ωB97M-V/SMD//B3LYP-D4 with no outer waters gives [Sr(C₅H₇O₂)(OH)(H₂O)₅] in water (distorted dodecahedral, singlet, ligand bound by 2 carbonyl O; ligand, in any protonation state: acetylacetonate) a HOMO eigenvalue of -8.415 eV, a lowest unoccupied MO energy (orbital may be spatially diffuse) of 0.437 eV, a solvation free energy (continuum model) of -176.7 kJ mol⁻¹ and a net dipole moment of 12.33 D.